First-principles data

La₃Pt₂Si₄(0 0 1) (No. 12), 8.3 Å slab
functional: HSE06
remark: doubtful: it includes the strain energy of another functional's geometry
surface energy γ: 1.21 J/m^2

V3W2Mo3 (Immm), (010) surface, 10.9 Å film
functional: r2SCAN
surface energy γ: 3.09 J/m^2

Mg₆Pt₂Ag(10-11) (No. 164), 3.6 Å slab
functional: SevenNet-0 (machine-learned potential)
surface energy γ: 0.82 J/m^2

TaAl (I41/amd), (110) surface, 11.1 Å film
functional: HSE06
remark: doubtful: it includes the strain energy of another functional's geometry
surface energy γ: 2.44 J/m^2

IrCo₂Al(1 1 0) (No. 123), 9.2 Å slab
functional: MS-PBEl
remark: doubtful: it includes the strain energy of another functional's geometry
surface energy γ: 2.14 J/m^2

Zr₂Ir₆B(1 1 1) (No. 225), 9.3 Å slab
functional: HSE06
remark: doubtful: it includes the strain energy of another functional's geometry
surface energy γ: 2.66 J/m^2

Sc₃HfC₂Sb₂(11-20) (No. 156), 5.1 Å slab
functional: r2SCAN
surface energy γ: 1.62 J/m^2

CsRbZn₂P₂(11-20) (No. 164), 6.1 Å slab
functional: r2SCAN
surface energy γ: 0.44 J/m^2